DFT results

* Cd4Te3Se [P-43m], +1% biaxial strain in the (111) plane: HSE06 calculated E_gap 1.0 eV